First-principles data

Eu2CN2Cl2 in C2/m, (100) surface, 9.4 Å film; HSE12 (remark: doubtful: it includes the strain energy of another functional's geometry); surface energy 0.74 J/m²